NiSi [Pnma], anti-site disordering, chemical long-range order 0.50 on a scale from 0 for random to 1 for ordered, stationary atoms, mean over directions by LDA + Kubo-Greenwood on PBEsol geometries (remark: not checked against measurements; the lattice partly rebuilt itself on relaxing; a cell changed shape, which a film might not allow) → residual (zero-temperature) resistivity 150 μΩ cm
CoSi2 [Fm-3m], vacancies created by randomly removing Co atoms, 12.1 defects per 100 lattice sites, i.e. 36% of the Co sublattice, static lattice, directionally averaged by PBEsol + Kubo-Greenwood (remark: not checked against measurements) → residual (zero-temperature) resistivity 98.3 μΩ cm, specific residual resistivity of the defects ρ0/c 8.1 μΩ cm per % of sites
IrAl [Pm-3m], Cu randomly substituted for Al, 11.8 defects per 100 lattice sites, i.e. 24% of the Al sublattice, static lattice, directionally averaged by r2SCAN + Kubo-Greenwood on PBEsol geometries (remark: not checked against measurements; spin-orbit coupling, which is left out, would probably raise it) → residual (zero-temperature) resistivity 46.2 μΩ cm, specific residual resistivity of the defects ρ0/c 3.9 μΩ cm per % of sites
TaSi2 [P6_222], anti-site disordering, chemical long-range order 0.90 on a scale from 0 for random to 1 for ordered, stationary atoms, mean over directions by r2SCAN + Kubo-Greenwood on PBEsol geometries (remark: not checked against measurements) → residual (zero-temperature) resistivity 140 μΩ cm
RuAl [Pm-3m], Mo randomly substituted for Al, 11.8 defects per 100 lattice sites, i.e. 24% of the Al sublattice, static lattice, directionally averaged by r2SCAN + Kubo-Greenwood on PBEsol geometries (remark: not checked against measurements) → residual (zero-temperature) resistivity 152 μΩ cm, specific residual resistivity of the defects ρ0/c 13 μΩ cm per % of sites
Ta2N [P-3m1], W randomly substituted for Ta, 12.1 defects per 100 lattice sites, i.e. 18% of the Ta sublattice, static lattice, directionally averaged by PBEsol + Kubo-Greenwood (remark: not checked against measurements; a cell changed shape, which a film might not allow) → residual (zero-temperature) resistivity 29.5 μΩ cm, specific residual resistivity of the defects ρ0/c 2.4 μΩ cm per % of sites
amorphous Cu65O35 (a-Cu65O35), prepared by melt quenching, static atoms by r2SCAN + Kubo-Greenwood on PBEsol geometries (remark: this method missed its lab check on glasses; the true value may be far higher, owing to localization; a learned potential made the glass) → ρ(T → 0) 645 μΩ cm
WSi2 [I4/mmm], anti-site disordering, chemical long-range order 0.90 on a scale from 0 for random to 1 for ordered, stationary atoms, mean over directions by r2SCAN + Kubo-Greenwood on PBEsol geometries (remark: not checked against measurements; the true value may be far higher, owing to localization; the host has few or slow carriers, so it may be off severalfold; spin-orbit coupling, which is left out, would probably raise it) → residual (zero-temperature) resistivity 402 μΩ cm